According to GGA-PBEsol, NbFeSb (F-43m) (+4.5% uniaxial strain along [001], other dimensions held) has an E(ε) − E(0) of 32.84 meV per atom and an axial stress under uniaxial loading (tensile positive) of 12.98 GPa.
At the GGA-PBEsol level, Li3FeN2 (Ibam) (-1% uniaxial strain along [010]) shows a distance from nitrogen to the furthest atom in its first coordination sphere of 2.128 angstrom and a mean ε_trans of 0.075 %.
At the r²SCAN level, tetragonal CdZnS₂ (cadmium zinc sulfide) (P4̄m2) shows a calculated energy band gap of 1.93 eV.
At the r2SCAN+rVV10 level, HfWN2 (P-3m1) (remark: doubtful: it includes the strain energy of another functional's geometry) shows an E_f of -0.98 eV atom⁻¹.
At the GGA-PBE level, rhombohedral Ga₃Al₂Sb₅ (gallium aluminum antimonide) (R3m) shows an average volume per atom of 30.1 A^3/atom.
At the GGA-PBEsol level, cubic FeCuMn₄O₈ (iron copper manganese oxide) (F4̄3m) shows a DOS near EF (about ±0.4 eV) of 0.682 states/eV per atom, a spin polarization near the Fermi level of -3.98 % and a maximum spin magnetic moment on a single atom of 3.099 μ_B.
According to GGA-PBEsol, monoclinic V₂CrTa₃C₆ (vanadium chromium tantalum carbide) (C2/m) (+1.6% equibiaxial strain in (100)) has an a-axis length of 9.859 angstrom, a unit-cell parameter b of 3.111 angstrom, a cell length c of 8.708 angstrom, a density of 10.55 g/cc, a mean distance to the closest neighbouring atom of 2.131 angstrom and a min. Cr–1NN distance of 2.105 angstrom.
According to GGA-PBE, δ-MoN (P6₃mc) (+1% uniaxial strain parallel to [0001]) has an a-axis length of 5.728 angstrom, a cell length c of 5.729 angstrom, a density of 8.974 g/cc, a mean distance to the closest neighbouring atom of 2.154 angstrom, a min. Mo–1NN distance of 2.138 angstrom and a distance from molybdenum to the furthest atom in its first coordination sphere of 2.238 angstrom. Experiment gives unstrained MoN (hexagonal) a density of 9.2 g/cm³ (298 K). Experiment gives unstrained MoN (hexagonal, N superlattice, P63mc) a = 5.725, c = 5.608 Å.
At the GGA-PBE level, trigonal Ge₃N₄ (P31c) (remark: doubtful: it includes the strain energy of another functional's geometry) shows an E_f of 0.02 eV atom⁻¹. When Ge3N4 (phase not stated) is measured, the formation enthalpy is -15.7 kcal/mol (298 K).
At the PET-OMat-S (machine-learned potential) level, orthorhombic Ta-Nb compound TaNb₄ (Fmmm) (remark: without LO-TO splitting) shows a highest optical phonon frequency at Γ of 167 1/cm.
According to r²SCAN, trigonal Hf₂Zr₃TaN₆ (hafnium zirconium tantalum nitride) (P3m1) (-3% equibiaxial strain in (0001)) has an a-axis length of 3.033 angstrom, a cell length c of 16.73 angstrom, a density of 11.16 g/cc, a mean distance to the closest neighbouring atom of 2.219 angstrom, a min. N–1NN distance of 2.196 angstrom and a distance from nitrogen to the furthest atom in its first coordination sphere of 2.297 angstrom.
According to MACE-MPA-0 (machine-learned potential), O3-type NaCrS₂ (-3% equibiaxial strain in (0001)) has a lowest zone-center optical phonon frequency (negative if imaginary) of 142.1 1/cm.
At the GGA-PBE level, orthorhombic Hf₃TiN₄ (hafnium titanium nitride) (Cmmm) (-2% equibiaxial strain in (100)) shows a DOS near EF (about ±0.2 eV) of 0.355 states/eV per atom, an E(ε) − E(0) of 15.64 meV per atom and a direction-averaged in-plane stress σip (positive for tension) of -11.28 GPa.
At the GGA-PBE level, HfNbO4 (R-3m) shows an average volume per atom of 10.7 A^3/atom.
According to HSE, PbMgS2 (P3m1) has a calculated energy band gap of 1.81 eV.
At the GGA-PBE level, orthorhombic CuZnInSb₂ (copper zinc indium antimonide) (Pmmm) (at 3 GPa) shows a distance from indium to the furthest atom in its first coordination sphere of 3.086 angstrom and a relative volume change of -4.893 %.
According to SevenNet-l3i5 (machine-learned potential), ScGa2AlO6 (R3) has a C44 of 75.57 GPa, a Poisson's ratio (Hill) of 0.308, a polycrystalline P-wave velocity of 7.787 km/s, a polycrystalline shear wave velocity of 4.105 km/s and a θD from elastic constants of 629.6 K.
According to PET-MAD-S 1.6+D3(BJ) (machine-learned potential), rhombohedral ScCuF₄ (scandium copper fluoride) (R3̄m) has a C11 of 167.1 GPa, a C12 of 78.09 GPa, a C13 of 64.34 GPa, a C33 of 127.4 GPa and a C44 of -69.75 GPa.
At the rev-vdW-DF2 level, CdTeMoO6 (P-421m) shows a calculated energy band gap of 2.99 eV. Experimentally, it has a band gap of 3.59 eV (tetragonal).
According to GGA-PBE, tetragonal LiAgO (lithium silver oxide) (P4̄2m) has a lowest zone-center optical phonon frequency (negative if imaginary) of 45.87 1/cm.
At the TPSS level, MgPt (P213) shows a DOS near EF (about ±0.2 eV) of 0.405 states/eV per atom.
At the r²SCAN level, LiCuTi4S8 (F-43m) (+2% uniaxial strain along [111], other dimensions held) (remark: doubtful) shows a DOS near EF (about ±0.4 eV) of 0.486 states/eV per atom.
According to MACE-MPA-0 (machine-learned potential), rhombohedral GaBP₂ (R3m) (+1% strain along the [0001] axis, no transverse cell relaxation) (remark: without LO-TO splitting) has a highest optical phonon frequency at Γ of 538 1/cm.
At the GGA-PBEsol level, Al4NPAs2 (R3m) shows an E_f of -0.44 eV atom⁻¹.